First-principles data

Q: What does r2SCAN on r2SCAN+rVV10 geometries give for a free-standing (110) film of 6 cation layers cut from rutile (P42/mnm) TiO2 (2×1 cell, bare, doped with 1 Ta for Ti and 1 N for O per 38 Å² cell, dopants in the outermost cation layer) (remark: the same calculation in r2SCAN+rVV10 missed its lab check)?
A: The segregation energy from the film's middle (negative if favorable) is -0.358 eV per Ta.

Q: What does r2SCAN+rVV10 give for a Si atom (in Cl3Si; bonded to 3 Cl, and to Zn of the surface) of the adsorbed product of the step SiCl3* → SiCl2* + Cl* (earlier: Si2Cl6 dissociates at its bond to SiCl3; SiCl3 = trichlorosilyl) on bare wurtzite ZnO(10-10) (coverage 0.75 per nm²) (remark: the product may have lower forms)?
A: The shortest bond length Si-Cl is 2.05 Å, the longest bond length Si-Cl is 2.18 Å, the bond length Si-Zn (to the surface) is 2.34 Å and the height above the adsorbate-free surface's top heavy atom is 2.4 Å.

Task: estimate the HISS result for Y on Zr's site in monoclinic ZrO2 [P21/c] (net spin 2 μB at charge +1 and 1 μB at charge 0, in a metastable form at charge 0) (remark: the same atoms are lower as another defect; the host itself traps this carrier about as well; this method missed its lab check).
Answer: transition level above valence band (+1/0) 0.91 eV and transition level below conduction band (+1/0) 5.22 eV

Q: What does PBEsol on HSE06 geometries give for Si on C's site next to Ti on Si's site in 4H-SiC [P63mc] (4H polytype, charge -1, spin 1/2, on the quasi-cubic site of C and the quasi-cubic site of Si, about Cs symmetry, nucleus: Si with 4 C at 1.84 to 1.89 Å, 3.16 Å from the atom with the most spin, mean of 2 alike) (remark: the isotropic part lacks core polarization)?
A: The isotropic ²⁹Si hyperfine coupling a is -18.4 MHz and the axial ²⁹Si hyperfine coupling b (A∥ = a + 2b) is -0.67 MHz.

Q: What does rev-vdW-DF2 give for H$_2$ adsorbed on Al-terminated D023-ZrAl$_3$(110)?
A: The zero-point energy change on adsorption is 0.03 eV, the net Bader charge on the adsorbate is -0.02 e, the work function change on adsorption (one adsorbate per 1.47 nm²) is -0.01 eV and the highest harmonic wavenumber of the adsorbate is 4258 cm-1.

Task: estimate the rev-vdW-DF2 result for Hf(cyclo[CCHCHCHCH])(CH3)2Cp adsorbed on Si-terminated HfSi(210) (axes b < c < a) (remark: an adsorbate's ring lies on the surface, and has nearly left its metal).
Answer: shortest bond from adsorbate Hf to surface Si 2.79 Å, shortest bond from adsorbate Hf to surface Hf 3.47 Å, shortest bond from adsorbate C to surface Hf 2.36 Å, shortest bond from adsorbate H to surface Hf 2.21 Å, shortest bond from adsorbate C to surface Si 1.98 Å and longest Hf-C bond length within the adsorbate 2.56 Å

Task: estimate the rev-vdW-DF2 result for HI* on Al/Ni-terminated NiAl(110) precovered with 7.5 I*/nm² (A = 0.94 nm²).
Answer: I-H bond length within the adsorbate 1.67 Å

Q: What does r²SCAN give for an oxygen vacancy close to the Si(001)–SiO$_2$ interface in structural model 2 (1.4 Å into the Si from interface 1, total charge 0, reaction: Si-Si + HCl → Si-Cl + H-Si) (remark: one path at one site in one model; may include a change elsewhere in the stack; not checked against measurements)?
A: The forward barrier is 1.34 eV, the reverse barrier is 1.36 eV and the reaction energy (final less initial state) is -0.02 eV.